Q: What does r2SCAN+rVV10 give for RuAlCl6 (R-3m) (+2% strain along [0001], no Poisson relaxation) (remark: not the ground state)?
A: The average nearest-neighbour interatomic distance is 2.339 Å, the d_min(Cl–first shell) is 2.335 Å and the longest Cl–neighbour distance in the first coordination sphere is 2.367 Å.

Task: estimate the DFT-r2SCAN result for LiTlS (P3m1) (+3.38% shear strain between [0001] and [1-100]).
Answer: average nearest-neighbour interatomic distance 2.569 Å, d_min(Li–first shell) 2.388 Å and longest Li–neighbour distance in the first coordination sphere 2.390 Å

Q: What does DFT-r2SCAN give for ordered Hf0.5Zr0.25Ti0.25O2 (Cmm2) ((001) plane strained biaxially by +2.4%, remaining dimensions unchanged)?
A: The average nearest-neighbour interatomic distance is 2.047 Å, the d_min(Hf–first shell) is 2.089 Å and the longest Hf–neighbour distance in the first coordination sphere is 2.150 Å.

Task: estimate the DFT-r2SCAN result for MgPbSeS (I41md) (in the MgCdSeS lattice).
Answer: average nearest-neighbour interatomic distance 2.568 Å and ⟨dNN⟩ (Pb site, 6-fold coordination) 2.813 Å

Q: What does DFT-r2SCAN give for TiIn (P4/mmm) (on the lattice of TiAl)?
A: The average nearest-neighbour interatomic distance is 2.810 Å and the ⟨dNN⟩ (In site, 12-fold coordination) is 2.832 Å.

Task: estimate the DFT-r2SCAN result for Ti3Pt4 (I4/mmm) (+1.6% uniaxial strain along [100], other dimensions held).
Answer: average nearest-neighbour interatomic distance 2.638 Å, d_min(Ti–first shell) 2.590 Å and longest Ti–neighbour distance in the first coordination sphere 3.399 Å

Task: estimate the DFT-HSE06 result for NaAlSe2 (C2/c) ((001) plane strained biaxially by +1.6%, remaining dimensions unchanged).
Answer: average nearest-neighbour interatomic distance 2.539 Å, d_min(Al–first shell) 2.402 Å and longest Al–neighbour distance in the first coordination sphere 2.405 Å

Task: estimate the DFT-r2SCAN result for Sr4SbTe2Cl (I4/mmm) ((100) plane strained biaxially by +2.4%, remaining dimensions unchanged).
Answer: average nearest-neighbour interatomic distance 3.284 Å, d_min(Sr–first shell) 3.254 Å and longest Sr–neighbour distance in the first coordination sphere 3.591 Å

Q: What does DFT-r2SCAN give for GaAlBAs3 (P3m1) ((0001) plane strained biaxially by +3%, remaining dimensions unchanged)?
A: The average nearest-neighbour interatomic distance is 2.307 Å, the d_min(As–first shell) is 2.089 Å and the longest As–neighbour distance in the first coordination sphere is 2.466 Å.

Q: What does DFT-r2SCAN give for WPtCd (P4/nmm) ((001) plane strained biaxially by +3%, remaining dimensions unchanged)?
A: The average nearest-neighbour interatomic distance is 2.789 Å, the d_min(Cd–first shell) is 2.884 Å and the longest Cd–neighbour distance in the first coordination sphere is 3.411 Å.

Task: estimate the DFT-r2SCAN result for Ta3Cr2 (I4/mmm) (on the lattice of Ta3Mo2).
Answer: average nearest-neighbour interatomic distance 2.738 Å and ⟨dNN⟩ (Cr site, 8-fold coordination) 2.757 Å

Q: What does DFT-PBEsol give for A15 vanadium-gallium ((001) plane strained biaxially by +3%, remaining dimensions unchanged)?
A: The average nearest-neighbour interatomic distance is 2.425 Å, the d_min(V–first shell) is 2.330 Å and the longest V–neighbour distance in the first coordination sphere is 2.985 Å.

Q: What does DFT-r2SCAN give for gamma-CuTi-type TiAg (+1.2% [100]/[001] shear strain)?
A: The average nearest-neighbour interatomic distance is 2.841 Å, the d_min(Ag–first shell) is 2.900 Å and the longest Ag–neighbour distance in the first coordination sphere is 2.943 Å.

Task: estimate the DFT-r2SCAN result for PbCdSe2 (R-3m) (+2% strain along [0001], no Poisson relaxation).
Answer: average nearest-neighbour interatomic distance 2.939 Å, d_min(Pb–first shell) 3.091 Å and longest Pb–neighbour distance in the first coordination sphere 3.091 Å

Q: What does DFT-HSE06 give for ZnSiPSb (I212121) (on the lattice of ZnSiPAs)?
A: The average nearest-neighbour interatomic distance is 2.301 Å and the ⟨dNN⟩ (Sb site, 4-fold coordination) is 2.474 Å.

Q: What does DFT-PBEsol give for palladium(II) selenate (PdSeO4) (C2/c) (in the PdSO4 lattice)?
A: The average nearest-neighbour interatomic distance is 1.736 Å and the ⟨dNN⟩ (Se site, 4-fold coordination) is 1.687 Å.

Task: estimate the DFT-r2SCAN result for Mg7CdO8 (Pmmm) (on the lattice of Mg7ZnO8).
Answer: average nearest-neighbour interatomic distance 2.046 Å and ⟨dNN⟩ (Cd site, 6-fold coordination) 2.219 Å

Task: estimate the DFT-r2SCAN result for ordered Mg0.5Zn0.5Hf0.5Ti0.5N2 (P2/m) ((001) plane strained biaxially by +2.4%, remaining dimensions unchanged).
Answer: average nearest-neighbour interatomic distance 2.171 Å, d_min(Hf–first shell) 2.190 Å and longest Hf–neighbour distance in the first coordination sphere 2.197 Å

Q: What does DFT-HSE06 give for Cs2KOBr (P4/mmm) (in the Cs2KOI lattice)?
A: The average nearest-neighbour interatomic distance is 3.057 Å and the ⟨dNN⟩ (Br site, 12-fold coordination) is 4.070 Å.

Task: estimate the DFT-r2SCAN result for Ca2Pd2Si (Immm) (in the La2Pd2Si lattice).
Answer: average nearest-neighbour interatomic distance 2.779 Å and ⟨dNN⟩ (Ca site, 15-fold coordination) 3.378 Å

Q: What does DFT-HSE06 give for Pb4GeSe3Te2 (R3m) (in the Pb4SnSe3Te2 lattice)?
A: The average nearest-neighbour interatomic distance is 3.026 Å and the ⟨dNN⟩ (Ge site, 6-fold coordination) is 2.974 Å.

Task: estimate the DFT-r2SCAN result for Y2GeO5 (Cmc21) (+2% biaxial strain in the (001) plane, other dimensions held).
Answer: average nearest-neighbour interatomic distance 1.969 Å, d_min(Y–first shell) 2.186 Å and longest Y–neighbour distance in the first coordination sphere 2.455 Å

Task: estimate the DFT-r2SCAN result for Zn3Al2O6 (R3m) (on the lattice of Zn3Ga2O6).
Answer: average nearest-neighbour interatomic distance 1.953 Å and mean distance between the Al site and its first-shell neighbors 1.971 Å

Task: estimate the DFT-r2SCAN result for NbNi2Ga (Fm-3m) (in the VNi2Ga lattice).
Answer: average nearest-neighbour interatomic distance 2.486 Å and ⟨dNN⟩ (Nb site, 8-fold coordination) 2.486 Å

Task: estimate the DFT-r2SCAN result for SrYIr4 (F-43m) (on the lattice of CaYIr4).
Answer: average nearest-neighbour interatomic distance 2.815 Å and ⟨dNN⟩ (Sr site, 16-fold coordination) 3.158 Å

Q: What does DFT-r2SCAN give for cadmium carbodiimide (CdCN2) (R-3m) (+1.5% strain along [11-20], no Poisson relaxation)?
A: The average nearest-neighbour interatomic distance is 1.515 Å, the d_min(C–first shell) is 1.229 Å and the longest C–neighbour distance in the first coordination sphere is 1.229 Å.

Q: What does DFT-r2SCAN give for Cd3PbSTe3 (P3m1) (in the Cd3HgSTe3 lattice)?
A: The average nearest-neighbour interatomic distance is 2.709 Å and the ⟨dNN⟩ (Pb site, 4-fold coordination) is 3.057 Å.

Task: estimate the DFT-r2SCAN result for MgZrNi2 (Fm-3m) (+2.25% [001]/[110] shear strain).
Answer: average nearest-neighbour interatomic distance 2.658 Å, d_min(Ni–first shell) 2.657 Å and longest Ni–neighbour distance in the first coordination sphere 2.720 Å

Task: estimate the r2SCAN+D3(BJ) result for VSnSSe3 (Cm) (on the lattice of ZrSnSSe3).
Answer: average nearest-neighbour interatomic distance 2.529 Å and ⟨dNN⟩ (V site, 6-fold coordination) 2.542 Å

Q: What does DFT-r2SCAN give for Pb2CdSn2S5 (R-3m) ((0001) plane strained biaxially by +1.5%, remaining dimensions unchanged)?
A: The average nearest-neighbour interatomic distance is 2.914 Å, the d_min(Sn–first shell) is 2.929 Å and the longest Sn–neighbour distance in the first coordination sphere is 2.942 Å.

Q: What does DFT-r2SCAN give for Ta2Ti2CN3 (Pm) (in the Ta2W2CN3 lattice)?
A: The average nearest-neighbour interatomic distance is 2.196 Å and the ⟨dNN⟩ (Ti site, 6-fold coordination) is 2.213 Å.

Q: What does DFT-r2SCAN give for AgAsSe (Pnma) (in the AgSbSe lattice)?
A: The average nearest-neighbour interatomic distance is 2.504 Å and the ⟨dNN⟩ (As site, 4-fold coordination) is 2.628 Å.